| Formula | Space group | Case | Method | Calculated lowest direct band-gap energy E_dir [eV] |
|---|---|---|---|---|
| YScN2 | I41/amd | (110) surface, 16.6 Å film | r2SCAN | 0.997 |
| (101)-oriented Ba2H2Te surface | I4/mmm | 12.4 Å film | GLLB-SC | 3.629 |